amorphous multicomponent oxide with In, Ga and Zn cations in a mole ratio of 2:1:1, In atom (bonded to 6 O; 2.92 Å from the defect) at interstitial H (charge -1; as a hydroxyl; nearest metals In at 2.5 Å, In at 2.7 Å, Zn at 2.8 Å, Zn at 2.8 Å and In at 2.9 Å) | HSE06 on r²SCAN geometries (remark: such values missed their lab check, which had only other elements; a learned potential made the glass; the structure isn't a minimum in HSE06; metals trap two of the electrons, and in HSE06 such forms are almost never as stable as charge +1; includes a lasting rearrangement of the glass; the sign means little, as η is near 1) | ¹¹⁵In nuclear quadrupole coupling constant (C_Q) 97 MHz
amorphous multicomponent oxide with In, Ga and Zn cations in a mole ratio of 5:1:3, In atom (bonded to 5 O at 2.02 to 2.20 Å), undefected host, quenched structure no. 3 | r²SCAN with semicore states (remark: such values missed their lab check, which had only other elements; a learned potential made the glass) | ¹¹⁵In nuclear quadrupole coupling constant (C_Q) -177 MHz
amorphous InGaZnO4 of low density (4.75 g/cm³), In atom (bonded to 5 O; 3.58 Å from the defect) at an O vacancy holding two H (charge +2; as one H on metal and a hydroxyl; the missing O was bonded to 2 In and 1 Ga; nearest metals Ga at 1.7 Å, In at 2.0 Å, In at 2.3 Å, In at 3.6 Å and Zn at 4.6 Å) | LAK on r²SCAN geometries (remark: such values missed their lab check, which had only other elements; a learned potential made the glass) | ¹¹⁵In nuclear quadrupole coupling constant (C_Q) 281 MHz
a-In-Ga-O (cation ratio In:Ga = 2:1), In atom (bonded to 5 O; 2.91 Å from the defect) at interstitial H (charge -1; as a hydroxyl; nearest metals In at 2.5 Å, Ga at 2.5 Å, In at 2.6 Å, In at 2.6 Å and In at 2.9 Å) | HSE06 on r²SCAN geometries (remark: such values missed their lab check, which had only other elements; a learned potential made the glass; it may ionize in a larger cell; metals trap two of the electrons, and in HSE06 such forms are almost never as stable as charge +1; includes a lasting rearrangement of the glass) | ¹¹⁵In nuclear quadrupole coupling constant (C_Q) 268 MHz
amorphous In-Ga-Zn oxide (In:Ga:Zn = 1:2:1), In atom (bonded to 5 O; 3.56 Å from the defect) at interstitial H (charge -1; as H on metal; nearest metals Zn at 1.6 Å, Ga at 1.8 Å, In at 3.1 Å, Ga at 3.2 Å and Ga at 3.2 Å) | LAK on r²SCAN geometries (remark: such values missed their lab check, which had only other elements; a learned potential made the glass; usually not the lowest form at this charge; the sign means little, as η is near 1) | ¹¹⁵In nuclear quadrupole coupling constant (C_Q) 239 MHz
amorphous multicomponent oxide with In, Ga and Zn cations in a mole ratio of 10:1:1, In atom (bonded to 6 O; 2.57 Å from the defect) at interstitial H (charge -1; as H on metal; nearest metals In at 1.9 Å, In at 2.2 Å, In at 2.6 Å, In at 3.2 Å and In at 3.3 Å) | DFT (r2SCAN) (remark: such values missed their lab check, which had only other elements; a learned potential made the glass; usually not the lowest form at this charge) | ¹¹⁵In nuclear quadrupole coupling constant (C_Q) 123 MHz | quadrupolar asymmetry 0.81
amorphous multicomponent oxide with In, Ga and Zn cations in a mole ratio of 4:2:3, In atom (bonded to 6 O; 3.63 Å from the defect) at an O vacancy (charge +2; the missing O was bonded to 2 In, 1 Ga and 1 Zn; nearest metals Ga at 2.0 Å, In at 2.1 Å, In at 2.5 Å, Zn at 2.6 Å and Zn at 3.2 Å) | DFT (r2SCAN) (remark: such values missed their lab check, which had only other elements; a learned potential made the glass) | ¹¹⁵In nuclear quadrupole coupling constant (C_Q) 161 MHz | quadrupolar asymmetry 0.45
amorphous In-Ga-Zn oxide (In:Ga:Zn = 3:1:1), In atom (bonded to 6 O; 2.73 Å from the defect) at interstitial H (charge +1; as a hydroxyl; nearest metals In at 2.6 Å, In at 2.7 Å, Zn at 2.9 Å, In at 2.9 Å and In at 3.1 Å) | LAK on r²SCAN geometries (remark: such values missed their lab check, which had only other elements; a learned potential made the glass) | ¹¹⁵In nuclear quadrupole coupling constant (C_Q) -232 MHz
amorphous multicomponent oxide with In, Ga and Zn cations in a mole ratio of 5:1:6, In atom (bonded to 5 O at 2.12 to 2.18 Å), undefected host, quenched structure no. 3 | HSE06 on r²SCAN geometries (remark: such values missed their lab check, which had only other elements; a learned potential made the glass) | ¹¹⁵In nuclear quadrupole coupling constant (C_Q) -174 MHz
amorphous multicomponent oxide with In, Ga and Zn cations in a mole ratio of 1:3:2, In atom (bonded to 5 O at 2.03 to 2.25 Å), undefected host, quenched structure no. 5 | r²SCAN with semicore states (remark: such values missed their lab check, which had only other elements; a learned potential made the glass) | ¹¹⁵In nuclear quadrupole coupling constant (C_Q) -191 MHz
a-In-Zn-O (cation ratio In:Zn = 1:1), In atom (bonded to 6 O; to 5 O without the defect; 2.59 Å from the defect) at interstitial H (charge +1; as a hydroxyl; nearest metals In at 2.6 Å, In at 2.6 Å, In at 2.7 Å, In at 2.8 Å and In at 2.8 Å) | DFT (r2SCAN) (remark: such values missed their lab check, which had only other elements; a learned potential made the glass; includes a lasting rearrangement of the glass) | ¹¹⁵In nuclear quadrupole coupling constant (C_Q) -213 MHz | quadrupolar asymmetry 0.64
amorphous multicomponent oxide with In, Ga and Zn cations in a mole ratio of 2:1:2, In atom (bonded to 6 O; 3.84 Å from the defect) at an O vacancy holding one H (charge +1; as H on metal; the missing O was bonded to 3 In and 1 Ga; nearest metals Ga at 1.9 Å, In at 2.2 Å, In at 2.4 Å, In at 2.5 Å and Ga at 3.4 Å) | HSE06 on r²SCAN geometries (remark: such values missed their lab check, which had only other elements; a learned potential made the glass) | ¹¹⁵In nuclear quadrupole coupling constant (C_Q) 209 MHz
a-In-Ga-O (cation ratio In:Ga = 3:1), In atom (bonded to 6 O; 3.83 Å from the defect) at an O vacancy holding two H (charge 0; as two H on metals; the missing O was bonded to 2 In and 2 Ga; nearest metals Ga at 2.1 Å, In at 2.1 Å, Ga at 2.2 Å, In at 2.5 Å and Ga at 3.3 Å) | LAK on r²SCAN geometries (remark: such values missed their lab check, which had only other elements; a learned potential made the glass) | ¹¹⁵In nuclear quadrupole coupling constant (C_Q) -44 MHz
In2O3 in the amorphous state, In atom (bonded to 6 O; 3.86 Å from the defect) at an O vacancy (charge +2; the missing O was bonded to 3 In; nearest metals In at 2.4 Å, In at 2.6 Å, In at 2.8 Å, In at 3.8 Å and In at 3.9 Å) | DFT (r2SCAN) (remark: such values missed their lab check, which had only other elements; a learned potential made the glass) | ¹¹⁵In nuclear quadrupole coupling constant (C_Q) -187 MHz | quadrupolar asymmetry 0.75
amorphous In-Ga-Zn oxide (In:Ga:Zn = 1:3:6), In atom (bonded to 6 O; 3.93 Å from the defect) at an O vacancy (charge +2; the missing O was bonded to 1 Ga and 3 Zn; nearest metals Zn at 2.1 Å, Ga at 2.3 Å, Zn at 2.5 Å, Zn at 2.6 Å and Zn at 3.1 Å) | HSE06 on r²SCAN geometries (remark: such values missed their lab check, which had only other elements; a learned potential made the glass; includes a lasting rearrangement of the glass) | ¹¹⁵In nuclear quadrupole coupling constant (C_Q) 146 MHz
amorphous multicomponent oxide with In, Ga and Zn cations in a mole ratio of 4:1:1, In atom (bonded to 5 O; to 6 O without the defect; 2.51 Å from the defect) at an O vacancy (charge +2; the missing O was bonded to 3 In and 1 Ga; nearest metals Ga at 2.1 Å, In at 2.5 Å, In at 2.5 Å, In at 2.6 Å and Zn at 2.8 Å) | HSE06 on r²SCAN geometries (remark: such values missed their lab check, which had only other elements; a learned potential made the glass) | ¹¹⁵In nuclear quadrupole coupling constant (C_Q) 195 MHz
a-In-Zn-O (cation ratio In:Zn = 5:1), In atom (bonded to 6 O at 2.13 to 2.32 Å) (the higher in coupling of 2 such), undefected host, quenched structure no. 1 | DFT (r2SCAN) (remark: such values missed their lab check, which had only other elements; a learned potential made the glass) | ¹¹⁵In nuclear quadrupole coupling constant (C_Q) -150 MHz | quadrupolar asymmetry 0.58
a-In-Ga-O (cation ratio In:Ga = 1:5), In atom (with a share of the trapped electrons; neighbours O at 2.15, 2.15, 2.28 and 2.35 Å; nearest metal In at 2.94 Å; 2.03 Å from the defect) at an O vacancy (charge 0; the missing O was bonded to 2 In and 2 Ga; nearest metals In at 2.0 Å, In at 2.0 Å, Ga at 2.1 Å, Ga at 2.5 Å and Ga at 3.1 Å) | DFT (r2SCAN) (remark: such values missed their lab check, which had only other elements; a learned potential made the glass) | ¹¹⁵In nuclear quadrupole coupling constant (C_Q) 259 MHz | quadrupolar asymmetry 0.68
amorphous In-Zn oxide (In:Zn = 1:2), In atom (bonded to 6 O; 2.78 Å from the defect) at interstitial H (charge -1; as a hydroxyl; nearest metals Zn at 2.4 Å, In at 2.4 Å, In at 2.8 Å, Zn at 3.0 Å and In at 3.0 Å) | LAK on r²SCAN geometries (remark: such values missed their lab check, which had only other elements; a learned potential made the glass; it may ionize in a larger cell; metals trap two of the electrons, and in HSE06 such forms are almost never as stable as charge +1) | ¹¹⁵In nuclear quadrupole coupling constant (C_Q) -147 MHz
amorphous multicomponent oxide with In, Ga and Zn cations in a mole ratio of 2:3:1, In atom (bonded to 6 O; 2.81 Å from the defect) at interstitial H (charge +1; as a hydroxyl; nearest metals Ga at 2.6 Å, In at 2.6 Å, Ga at 2.7 Å, In at 2.8 Å and In at 3.0 Å) | LAK on r²SCAN geometries (remark: such values missed their lab check, which had only other elements; a learned potential made the glass) | ¹¹⁵In nuclear quadrupole coupling constant (C_Q) 343 MHz
amorphous multicomponent oxide with In, Ga and Zn cations in a mole ratio of 3:1:2, In atom (bonded to 5 O; 3.77 Å from the defect) at an O vacancy holding one H (charge +1; as H on metal; the missing O was bonded to 3 In and 1 Zn; nearest metals Zn at 2.0 Å, In at 2.2 Å, In at 2.5 Å, In at 2.5 Å and In at 3.6 Å) | HSE06 on r²SCAN geometries (remark: such values missed their lab check, which had only other elements; a learned potential made the glass) | ¹¹⁵In nuclear quadrupole coupling constant (C_Q) 337 MHz